Computed values

ωB97M-V with measured sublimation enthalpies gives the reaction WO2Cl2(g) + 1/4 (CH3)3CNH2(g) → W(s) + CO2(g) + 2 HCl(g) + 1/4 NH3(g) (remark: this method missed its lab check) a reaction enthalpy at 298 K of 0.97 eV.
ωB97M-V with measured sublimation enthalpies gives the reaction Cu(hfac)(vtms)(g) + 1/2 N2H4(g) → Cu(s) + Hhfac(g) + vtms(g) + 1/2 NHNH(g) (Hhfac: hexafluoroacetylacetone (enol), hfac: hexafluoroacetylacetonate, vtms: vinyltrimethylsilane, SiC5H12) (remark: this method missed its lab check) a reaction enthalpy at 298 K of 0.57 eV.